H interstitial at the interface between C49-TiSi2(010) and Si0.5Ge0.5(001), 1.62·10¹⁴ at./cm² by HSE06 (remark: an idealized interface; the same calculation in r2SCAN failed its lab check) → n-type Schottky barrier Φ_Bn 0.57 eV, Schottky barrier height for holes 0.36 eV
Nb2Se3 on 4H-SiC(0001) by r²SCAN → areal energy density of the interface 2.01 J m-2